compound & space group & case & theory & remark & result \\
\hline
a-InGaZnO4 at a low density of 5.53 g/cm³ & - & O atom (neighbours In at 2.03 Å (which has 6 O), In at 2.04 Å (5 O), In at 2.07 Å (5 O); 2.66 Å from the defect) at interstitial H (charge -1; as H on metal; nearest metals In at 1.8 Å, In at 2.1 Å, Zn at 2.9 Å, In at 3.4 Å and In at 3.5 Å) & r2SCAN ΔSCF & not checked against measurements; a learned potential made the glass; usually not the lowest form at this charge; without the cell's charged background, about 0.2 eV higher per unit of positive charge & O 1s core-level binding energy shift relative to the O average in the defect-free film -0.94 eV \\
m-zirconium oxide & - & hydrogen–nitrogen defect pair (H_i–N_O), charge +2, on the O site with 3 Zr at 2.05 to 2.16 Å, atom: O with 1 N at 1.48 Å and 3 Zr at 2.23 to 2.28 Å, 1.5 Å from the defect & r2SCAN ΔSCF & such values missed their lab check & O 1s XPS chemical shift vs. the equivalent site in the defect-free crystal 2.85 eV; O 1s core-level shift with respect to the site-averaged pristine bulk value 2.63 eV; initial-state O 1s binding-energy shift with respect to the corresponding site in the pristine crystal 2.63 eV; screening contribution to the O 1s binding-energy shift with respect to the corresponding site in the pristine crystal 0.22 eV \\
HfO2 on (001) silicon & - & O atom (bonded to 3 Hf at 2.02 to 2.18 Å; 3.6 Å from the defect's centre; 3.0 Å into the amorphous HfO2 from the interface) at an O vacancy (charge 0; 0.9 Å into the amorphous HfO2 from the interface) in a stack & r2SCAN ΔSCF on HSE06 geometries & atoms' shifts narrowly missed their lab check; one small model of the interface & O 1s core-level shift with respect to the mean binding energy in the interior of a-HfO2 without the defect 0.01 eV \\
orthorhombic Hf0.5Zr0.5O2(100) on amorphous SiO2 & - & O atom (bonded to 3 Si at 1.80 to 1.86 Å; 4.7 Å from the defect's centre; 4.7 Å into the amorphous SiO2 from the interface) at an O vacancy (charge +2; 4.6 Å into the amorphous SiO2 from the interface) in a stack & HSE06 ΔSCF & atoms' shifts narrowly missed their lab check; one small model of the interface; the alloy is an ordered stand-in; atoms move off their sites; not converged with the cell's size & O 1s chemical shift relative to the same atom in the absence of the defect 2.71 eV \\
HfO2 on SiO2/Si(001) & - & O atom (bonded to 2 Si at 1.62 to 1.64 Å with an angle of 177°; 2.6 Å from the defect's centre; 0.2 Å into the Si from the Si/SiO2 interface at the channel's lower face) at an O vacancy (charge 0; 0.9 Å into the amorphous SiO2 from the Si/SiO2 interface at the channel's lower face) in a stack & PBEsol ΔSCF on HSE06 geometries & atoms' shifts narrowly missed their lab check; one small model of the interface; includes this model's interface dipole & E_B(O 1s) − mean E_B(O 1s, interior of defect-free a-SiO2 on the upper channel face) -1.25 eV; initial-state part of the O 1s shift (relative to the mean line inside the amorphous SiO2 on the channel's upper face without the defect) -0.18 eV; final-state (screening) part of the O 1s shift (relative to the mean line inside the amorphous SiO2 on the channel's upper face without the defect) -1.07 eV \\
In-Ga-Zn oxide (amorphous, 10:1:1 metal atomic ratio) & - & O atom (of a hydroxyl; neighbours In at 2.11 Å (which has 6 O), In at 2.14 Å (6 O); H at 0.983 Å; 0.98 Å from the defect) at interstitial H (charge -1; as a hydroxyl; nearest metals In at 2.6 Å, Ga at 2.7 Å, In at 2.7 Å, In at 3.1 Å and Zn at 3.2 Å) & LAK ΔSCF on r2SCAN geometries & a learned potential made the glass; metals trap two of the electrons, and in HSE06 such forms are almost never as stable as charge +1; includes a lasting rearrangement of the glass; without the cell's charged background, about 0.2 eV higher per unit of positive charge & O 1s core-level binding energy shift relative to the O average in the defect-free film 2.03 eV \\
a-SiO2-coated a-InGaZnO4 (model structure 2) & - & O atom (bonded to 1 Zn at 1.86 Å and 2 Ga at 1.87 to 1.89 Å; 1.8 Å into the amorphous InGaZnO4 from the interface) in a stack & PBEsol ΔSCF on HSE06 geometries & atoms' shifts narrowly missed their lab check; one small model of the interface & O 1s binding energy shift relative to the average inside the amorphous InGaZnO4 0.67 eV; initial-state O 1s core-level shift with respect to the average line position inside the a-InGaZnO4 0.33 eV; final-state screening component of the O 1s XPS shift from the mean line in the bulk-like region of the amorphous InGaZnO4 0.34 eV \\
HfZrO4 & Pc & Mg on Hf's site next to N on O's site, polar orthorhombic phase, Hf and Zr in alternate (001) planes, charge +3, on the O site with 2 Hf at 2.04 to 2.13 Å and 1 Zr at 2.17 Å, atom: O with 1 N at 1.27 Å, 1 Mg at 2.16 Å and 1 Zr at 2.43 Å, 1.3 Å from the defect & PBEsol ΔSCF on r2SCAN geometries & such values missed their lab check; less sure, as charge may have moved towards the hole & O 1s XPS chemical shift vs. the equivalent site in the defect-free crystal 3.98 eV; O 1s core-level shift with respect to the site-averaged pristine bulk value 3.75 eV \\
hafnon (hafnium orthosilicate) & - & vacant hafnium site, charge 0, atom: O with 1 O at 1.49 Å, 1 Si at 1.71 Å and 1 Hf at 2.35 Å, 2.3 Å from the defect & r2SCAN ΔSCF & such values missed their lab check; less sure, as charge may have moved towards the hole & O 1s XPS chemical shift relative to the defect-free host 2.26 eV; final-state contribution to the O 1s core-level shift relative to the perfect crystal -0.21 eV \\
monoclinic gallia & - & oxygen–oxygen defect pair (O_i–O_i), charge -2, atom: O with 1 O at 1.43 Å and 2 Ga at 1.89 to 2.10 Å, part of the defect & HSE06 ΔSCF on r2SCAN geometries & such values missed their lab check & O 1s core-level shift with respect to the site-averaged pristine bulk value 0.44 eV \\
Al2O3 on (001) silicon & - & O atom (bonded to 2 Si at 1.72 to 1.73 Å and 1 Al at 1.97 Å; 0.2 Å into the amorphous Al2O3 from the interface) in a stack & PBEsol ΔSCF on HSE06 geometries & atoms' shifts narrowly missed their lab check; one small model of the interface & O 1s binding energy shift relative to the average inside the amorphous Al2O3 0.63 eV; initial-state O 1s core-level shift with respect to the average line position inside the a-Al2O3 1.45 eV; final-state screening component of the O 1s XPS shift from the mean line in the bulk-like region of the amorphous Al2O3 -0.82 eV \\
orthorhombic Hf0.5Zr0.5O2(100) slab supported on non-crystalline Al2O3 & - & O atom (bonded to 3 Al at 1.76 to 1.88 Å; 4.9 Å into the amorphous Al2O3 from the interface) in a stack & r2SCAN ΔSCF on HSE06 geometries & atoms' shifts narrowly missed their lab check; one small model of the interface; the alloy is an ordered stand-in; includes this model's interface dipole & ΔE_B(O 1s) relative to the average in the orthorhombic Hf0.5Zr0.5O2 interior 0.39 eV \\